First-principles data

crystal & symmetry & method & remark & result \\
\hline
tetragonal Sr2MoCrO6 & P4/mmm & LDA & not the ground state; doubtful & largest local spin magnetic moment μ_spin 1.751 Bohr magnetons \\
monoclinic Ba5Co2BiO10 & Cm & r²SCAN & - & total magnetic moment per atom 0.39 μB/atom \\